Simulation summary

r²SCAN with a full core hole predicts that an O atom (neighbours Ga at 1.82 Å (which has 4 O), Zn at 2.01 Å (4 O), In at 2.28 Å (5 O), In at 2.46 Å (6 O); 3.28 Å from the defect) at an O vacancy (charge +2; the missing O was bonded to 3 In; nearest metals In at 2.3 Å, In at 2.4 Å, In at 2.5 Å, Zn at 3.2 Å and In at 3.4 Å) in amorphous 2:1:2 indium-gallium-zinc oxide (broadening = 1 eV, energy calibrated to expt. ZnO peak) (remark: such values missed their lab check; a learned potential made the glass; includes a lasting rearrangement of the glass) has an oxygen K-edge photoabsorption onset (defined by σ reaching 0.25 Mb) of 532.04 eV, an absorption-weighted mean photon energy ⟨E⟩ at the O K edge from 528 to 548 eV of 538.30 eV, an E_peak (O K-edge XAS, peak 1 of 2) of 534.6 eV and an O K-edge photoabsorption peak location (no. 2 of 2) of 538.7 eV. LAK with a full core hole on r²SCAN geometries predicts that an O atom (neighbours Ga at 1.83 Å (which has 4 O), Ga at 1.89 Å (4 O), In at 2.16 Å (4 O)) in amorphous In-Ga oxide (In:Ga = 1:2) (defect-free, quenched sample 4, 1 eV broadening, energy scale calibrated to ZnO's measured peak) (remark: such values missed their lab check; a learned potential made the glass) has an oxygen K-edge photoabsorption onset (defined by σ reaching 0.25 Mb) of 532.54 eV, an absorption-weighted mean photon energy ⟨E⟩ at the O K edge from 528 to 548 eV of 538.25 eV, an E_peak (O K-edge XAS, peak 1 of 3) of 534.5 eV, an O K-edge photoabsorption peak location (no. 2 of 3) of 536.6 eV and an O K-edge photoabsorption peak location (no. 3 of 3) of 543.3 eV. r²SCAN with a full core hole gives an O atom (of a hydroxyl; neighbours Ga at 1.87 Å (which has 4 O), In at 2.21 Å (6 O); H at 0.964 Å; 0.96 Å from the defect) at interstitial H (charge +1; as a hydroxyl; nearest metals Ga at 2.4 Å, In at 2.7 Å, Ga at 3.3 Å, Zn at 3.5 Å and Ga at 3.7 Å) in low-density a-InGaZnO4 (ρ = 4.75 g/cm³) (broadening = 1 eV, energy calibrated to expt. ZnO peak) (remark: such values missed their lab check; a learned potential made the glass) an oxygen K-edge photoabsorption onset (defined by σ reaching 0.25 Mb) of 533.77 eV, an absorption-weighted mean photon energy ⟨E⟩ at the O K edge from 528 to 548 eV of 539.25 eV, an E_peak (O K-edge XAS, peak 1 of 2) of 535.8 eV and an O K-edge photoabsorption peak location (no. 2 of 2) of 540.5 eV. LAK with a full core hole on r²SCAN geometries gives a hydroxyl's O at interstitial H (charge +1) in amorphous 10:1:1 indium-gallium-zinc oxide (remark: such values missed their lab check; a learned potential made the glass; some sites aren't minima in HSE06; some sites include a lasting rearrangement of the glass) a ⟨E_onset⟩ of the O K edge (mean of 13 sites coordinated to 3 In, σ_abs = 0.25 Mb, broadening 1 eV, aligned to exp. ZnO peak) of 533.30 eV, a normalized first moment of the O K-edge absorption spectrum over 528–548 eV (1 eV broadening, calibrated to the measured ZnO peak, 28-site average) of 539.29 eV, a lowest O K-edge XAS centroid among 28 sites (528–548 eV window, 1 eV broadening, aligned to the experimental peak of ZnO) of 538.74 eV, a centroid energy Ec of the O K-edge X-ray absorption spectrum (integration window 528–548 eV, 1 eV broadening, measured ZnO peak as energy calibrant, largest value for 28 sites) of 539.98 eV, a 1σ scatter in the centre of gravity of the oxygen K-edge absorption among 28 sites of 0.32 eV and a normalized first moment of the O K-edge absorption spectrum over 528–548 eV (1 eV broadening, calibrated to the measured ZnO peak, 6-site average for O bound to 2 In) of 539.19 eV.